DFT results

InGaAl8N10 [P4/m]; revPBE0 (remark: doubtful: it includes the strain energy of another functional's geometry); energy of mixing ΔE_mix (reference states: GaAl4N5 and InAl4N5, both in space group I4/m) 11.06 meV atom⁻¹